r²SCAN+rVV10 gives EtI adsorbed on amorphous SiO2 with 4.1 OH per nm² (molecular adsorption, coverage 0.69 nm⁻²) (remark: one small patch, and a learned potential made the glass; the surface is metastable, as it has a lower form) a length of the shortest O-H···I H-bond, measured from the surface H atom to the acceptor of 2.70 Å, a largest adsorption-induced change in I-C bond length of 0.025 Å, a largest C-C bond length change upon adsorption of -0.004 Å and a largest adsorption-induced change in C-H bond length of 0.002 Å.

r²SCAN+rVV10 gives NH3 at the OH-terminated 4H-SiC(0001) surface, one OH per topmost Si (molecular adsorption, coverage 1.02 nm⁻²) (remark: an idealized termination) a length of the shortest O-H···N H-bond, measured from the surface H atom to the acceptor of 1.62 Å and a largest adsorption-induced change in N-H bond length of -0.002 Å.

r²SCAN+rVV10 gives Hf(NEtMe)4 adsorbed on hydroxylated α-Al2O3(0001), with 15.3 bridging OH per nm² (molecular adsorption, coverage 0.73 nm⁻²) a length of the shortest O-H···N H-bond, measured from the surface H atom to the acceptor of 2.23 Å, a largest adsorption-induced change in Hf-N bond length of 0.056 Å and a largest adsorption-induced change in C-N bond length of 0.013 Å.

r²SCAN+rVV10 predicts that MeOH adsorbed on β-Si3N4(0001) with 6.0 OH and 6.0 NH per nm² (molecular adsorption, coverage 0.67 nm⁻²) (remark: the surface is metastable, as it has a lower form) has a min. d(H···O), H-bond with surface O-H as the donor of 1.72 Å, a largest adsorption-induced change in O-H bond length of 0.018 Å, a largest adsorption-induced change in C-O bond length of 0.015 Å and a largest adsorption-induced change in C-H bond length of -0.004 Å.

r²SCAN+rVV10 predicts that H2O adsorbed on amorphous Si2N2O with 1.7 NH2, 3.4 OH and 3.4 NH per nm² (coverage 0.85 per nm², intact) (remark: one small patch, and a learned potential made the glass; the surface is metastable, as it has a lower form) has a min. d(H···O), H-bond with surface O-H as the donor of 1.62 Å and a largest adsorption-induced change in O-H bond length of 0.016 Å.

r²SCAN+rVV10 predicts that tricarbonyl(2,3-dimethylbutadiene)ruthenium adsorbed on TiN(111), with a full layer of NH in the places of the next N (molecular adsorption, coverage 1.08 nm⁻²) (remark: an idealized termination) has a length of the shortest N-H···O H-bond, measured from the surface H atom to the acceptor of 2.28 Å.

r²SCAN+rVV10 gives CF3COOH on Si(100)-(2×1) with each dimer atom capped by a single Cl (molecular adsorption, coverage 0.85 nm⁻²) (remark: at best metastable, as a reacted form is lower in r2SCAN+rVV10) a shortest H-bond distance r(H···Cl), adsorbate O-H donor of 2.60 Å, a largest adsorption-induced change in C-O bond length of -0.004 Å, a largest adsorption-induced change in O-H bond length of 0.004 Å and a largest C-C bond length change upon adsorption of 0.001 Å.

r²SCAN+rVV10 gives atomic F adsorbed on hydroxylated MgO(111), with 13.1 bridging OH per nm² (coverage 1.09 per nm²) (remark: a self-trapped state could be lower; the gap nearly closes, so it's sensitive to the cell and method; at best metastable, as a reacted form is lower in r2SCAN+rVV10) a length of the shortest O-H···F H-bond, measured from the surface H atom to the acceptor of 1.62 Å.

r²SCAN+rVV10 predicts that PCl3 adsorbed at the hydroxylated (001) surface of anatase TiO2, with a terminal OH density of 4.7 nm⁻² (molecular adsorption, coverage 0.78 nm⁻²) (remark: the real surface's reconstruction is left out) has a length of the shortest O-H···Cl H-bond, measured from the surface H atom to the acceptor of 2.44 Å and a largest adsorption-induced change in P-Cl bond length of 0.034 Å.

r²SCAN+rVV10 predicts that HCl on fluorinated wurtzite ZnO(10-10) with 11.9 F/nm² (molecular adsorption, coverage 0.75 nm⁻²) (remark: the surface is metastable, as it has a lower form; at best metastable, as a reacted form is lower in r2SCAN+rVV10) has a shortest H-bond distance r(H···F), adsorbate Cl-H donor of 1.65 Å and a largest adsorption-induced change in Cl-H bond length of 0.040 Å.

r²SCAN+rVV10 gives H2S adsorbed on AlN(0001), with OH on three in four of the top Al atoms and H2O on the rest (coverage 1.00 per nm², intact) (remark: the slab has an unscreened polarization field; the surface is metastable, as it has a lower form) a shortest H-bond distance r(H···O), adsorbate S-H donor of 1.95 Å and a largest adsorption-induced change in S-H bond length of 0.019 Å.

r²SCAN+rVV10 predicts that SiH3(NMe2) adsorbed on θ-TaN(0001), with a full layer of NH in the places of the next N (molecular adsorption, coverage 1.12 nm⁻²) (remark: an idealized termination) has a min. d(H···N), H-bond with surface N-H as the donor of 2.20 Å and a largest adsorption-induced change in Si-H bond length of 0.012 Å.

r²SCAN+rVV10 predicts that H2O adsorbed on GaAs(110), with one OH on each top Ga and one H on each top As (coverage 0.74 per nm², intact) (remark: the surface is metastable, as it has a lower form; at best metastable, as a reacted form is lower in r2SCAN+rVV10) has a shortest H-bond donated by the adsorbate (O–H···O, H···acceptor distance) of 1.68 Å and a largest adsorption-induced change in O-H bond length of 0.028 Å.

r²SCAN+rVV10 gives HBr on an unsupported h-BN monolayer (molecular adsorption, coverage 0.74 nm⁻²) a shortest H-bond distance r(H···N), adsorbate Br-H donor of 2.12 Å and a largest adsorption-induced change in Br-H bond length of 0.015 Å.